Calculated properties

Ca2TiSiO6 [P4/mmm], -0.5% uniaxial strain along [110] by LAK => energy relative to the unstrained cell 0.297 meV/atom, uniaxial stress, positive in tension -1.685 GPa
SnSSe [R3m], +0.8% uniaxial strain along [1-100] by SevenNet-0 (machine-learned potential) => energy relative to the unstrained cell 0.196 meV/atom, uniaxial stress, positive in tension 0.290 GPa
Na6ZnSn2 [C2/m], +3.6% biaxial strain in the (010) plane, other dimensions held by PET-OMat-S (machine-learned potential) => energy relative to the unstrained cell 8.065 meV/atom, mean in-plane stress, positive in tension 1.163 GPa
wurtzite ZnO [P63mc], +1.5% biaxial strain in the (0001) plane by PET-MAD-S 1.6 (machine-learned potential) => energy relative to the unstrained cell 3.791 meV/atom, mean in-plane stress, positive in tension 3.321 GPa
Al4Te2SeS [P3m1], -0.8% biaxial strain in the (0001) plane by PBE+D3(BJ) => energy relative to the unstrained cell 1.120 meV/atom, mean in-plane stress, positive in tension -0.814 GPa
Hf$_{3}$ZrTiN$_{5}$ [Imm2], -1.5% biaxial strain in the (001) plane by SevenNet-l3i5 (machine-learned potential) => energy relative to the unstrained cell 7.435 meV/atom, mean in-plane stress, positive in tension -7.001 GPa
Fe$_{2}$Si$_{3}$ [P$\bar{4}$c2], +1.5% biaxial strain in the (001) plane by DFT-PBEsol (remark: doubtful) => energy relative to the unstrained cell 6.603 meV/atom
ScNbC$_{2}$ [R$\bar{3}$m], +1% biaxial strain in the (0001) plane, other dimensions held by MACE-MPA-0 (machine-learned potential) => energy relative to the unstrained cell 3.584 meV/atom, mean in-plane stress, positive in tension 4.720 GPa
CuPt-type Ga$_{2}$AsSb, -0.75% biaxial strain in the (0001) plane by PET-OMat-S (machine-learned potential) => energy relative to the unstrained cell 1.113 meV/atom, mean in-plane stress, positive in tension -0.894 GPa
MgCd$_{3}$Zn$_{2}$S$_{6}$ [P3m1], +1% biaxial strain in the (0001) plane by PET-OMat-S+D3(BJ) (machine-learned potential) => energy relative to the unstrained cell 1.446 meV/atom, mean in-plane stress, positive in tension 1.020 GPa
ThO2 [Fm-3m], -2% biaxial strain in the (001) plane by SevenNet-l3i5 (machine-learned potential) => energy relative to the unstrained cell 14.99 meV/atom, mean in-plane stress, positive in tension -8.286 GPa
titanium orthosilicate [I$\bar{4}$], +1% biaxial strain in the (110) plane by DFT-PBE => energy relative to the unstrained cell 1.009 meV/atom, mean in-plane stress, positive in tension 0.842 GPa
BaSnP$_{2}$O$_{8}$ [C2/m], +0.8% uniaxial strain along [001] by SevenNet-0+D3(BJ) (machine-learned potential) => energy relative to the unstrained cell 0.283 meV/atom, uniaxial stress, positive in tension 0.786 GPa
Ti$_{2}$CN [P4/mmm], +1.5% biaxial strain in the (100) plane, other dimensions held by GFN1-xTB (tight binding) => energy relative to the unstrained cell 8.617 meV/atom, mean in-plane stress, positive in tension 8.252 GPa
MgZnO2 [Cm], -2% biaxial strain in the (001) plane by rigid-ion Morse (force field) => energy relative to the unstrained cell 5.123 meV/atom, mean in-plane stress, positive in tension -3.571 GPa
α-silicon nitride [P31c], -1.2% biaxial strain in the (0001) plane by SevenNet-0 (machine-learned potential) => energy relative to the unstrained cell 4.427 meV/atom, mean in-plane stress, positive in tension -5.572 GPa
ZrPtSi [Pnma], +3.6% shear strain between [001] and [010] by optB88-vdW => energy relative to the unstrained cell 7.036 meV/atom, shear stress 3.693 GPa
GeSi$_{2}$O$_{6}$ [C222], +3.6% biaxial strain in the (100) plane by MACE-MPA-0 (machine-learned potential) => energy relative to the unstrained cell 20.85 meV/atom, mean in-plane stress, positive in tension 6.144 GPa
ScGa$_{3}$N$_{4}$ [Pm$\bar{3}$m], +0.5% biaxial strain in the (110) plane by SevenNet-l3i5 (machine-learned potential) => energy relative to the unstrained cell 0.661 meV/atom, mean in-plane stress, positive in tension 2.032 GPa
LaB6 [Pm-3m], -0.75% uniaxial strain along [001] by PET-OMat-S (machine-learned potential) => energy relative to the unstrained cell 0.775 meV/atom, uniaxial stress, positive in tension -3.320 GPa
Mg$_{4}$TeSe$_{3}$ [R3m], -2% biaxial strain in the (0001) plane by SevenNet-0 (machine-learned potential) => energy relative to the unstrained cell 6.223 meV/atom, mean in-plane stress, positive in tension -1.825 GPa
Ga$_{3}$AlAs$_{4}$ [I$\bar{4}$2m], +2% uniaxial strain along [100] by GFN1-xTB (tight binding) => energy relative to the unstrained cell 1.601 meV/atom, uniaxial stress, positive in tension 1.101 GPa
FeCo7 [Fmmm], -1% biaxial strain in the (010) plane by MACE-MPA-0 (machine-learned potential) => energy relative to the unstrained cell 1.376 meV/atom, mean in-plane stress, positive in tension -2.111 GPa
Ti$_{2}$V$_{2}$CN [C2/m], +0.5% biaxial strain in the (001) plane by GFN1-xTB (tight binding) => energy relative to the unstrained cell 0.679 meV/atom, mean in-plane stress, positive in tension 1.460 GPa
Tl8C4Te2SeS [R3m], -2% biaxial strain in the (11-20) plane by PBE+D4 (remark: doubtful: it includes the strain energy of another functional's geometry) => energy relative to the unstrained cell 11.18 meV/atom
HfZrNi6 [P-6m2], +2% uniaxial strain along [11-20] by PET-OMat-S (machine-learned potential) => energy relative to the unstrained cell 3.076 meV/atom, uniaxial stress, positive in tension 3.633 GPa
InGa2Bi3 [I-4m2], +2% biaxial strain in the (001) plane by PET-OMAD-S (machine-learned potential) => energy relative to the unstrained cell 3.513 meV/atom, mean in-plane stress, positive in tension 0.826 GPa
SnSiC$_{2}$ [P$\bar{4}$m2], +0.8% uniaxial strain along [100] by PET-MAD-S 1.6 (machine-learned potential) => energy relative to the unstrained cell 0.803 meV/atom, uniaxial stress, positive in tension 2.547 GPa
Al$_{2}$GaP$_{3}$ [Cc], +3% biaxial strain in the (001) plane, other dimensions held by PET-MAD-S 1.6 (machine-learned potential) => energy relative to the unstrained cell 21.33 meV/atom, mean in-plane stress, positive in tension 5.270 GPa
RhCo [R$\bar{3}$m], -0.8% uniaxial strain along [0001] by MACE-MPA-0 (machine-learned potential) => energy relative to the unstrained cell 0.921 meV/atom, uniaxial stress, positive in tension -2.841 GPa
Sn$_{3}$Ge$_{3}$N$_{8}$ [Pm], +2.25% biaxial strain in the (001) plane by PET-OMAD-S (machine-learned potential) => energy relative to the unstrained cell 7.988 meV/atom, mean in-plane stress, positive in tension 3.876 GPa
CoAu$_{2}$Ag [Pmm2], +1.5% biaxial strain in the (001) plane, other dimensions held by EAM (force field) => energy relative to the unstrained cell 7.168 meV/atom, mean in-plane stress, positive in tension 4.757 GPa